Simulation summary

At the HSE06 + SOC level, electrons in La3ONSe2 in C2/m shows a highest power factor over relaxation time (with a coefficient of at least 100 microvolt per K, 300 K) of 5.3 ×10¹⁰ W/(m K² s).

According to DFT (r2SCAN), In2Ba3O5Se in P4/mmm has a strongest infrared line of 241 cm-1, a strongest infrared line's intensity of 2013 km/mol, a total infrared intensity of 7152 km/mol and a highest polar longitudinal frequency of 721 cm-1.

According to HSE06 + SOC, valence-band holes in Al4CdSb4S in R3m has a Seebeck coefficient at 900 K (doping 1e+18 per cm³) of 516 μV/K, a Seebeck coefficient at 900 K (doping 1e+19 per cm³) of 322 μV/K, a Seebeck coefficient at 900 K (doping 1e+20 per cm³) of 161 μV/K and a Seebeck coefficient at 900 K (doping 1e+21 per cm³) of 74 μV/K.

At the hybrid DFT (HSE06) level, Ga2Al4O8(O2) in Pnnm shows an electronic permittivity of 2.73, a refractive index of 1.65, a birefringence of 0.084, a reflectance below the gap of 0.060 and an electronic polarisability of 16.8 Å³ per formula unit.